Compound, Symmetry, Case, Functional, Calculated band gap [eV]
Pd5AgSn3, P6_3/mcm, -, r2SCAN meta-GGA, 0.00
HfPt2S6, R-3, "isolated sheet, 2-layer-thick film", r2SCAN+D3(BJ), 1.62